Simulation summary

Within r²SCAN+rVV10, In(EtCp) adsorbed on α-cristobalite SiO2(101) with 4.9 single silanols per nm² (undissociated, 0.61 molecules/nm²) (remark: this method missed its lab check) is found to have an Ead (negative values indicate attraction to the surface) of -0.76 eV.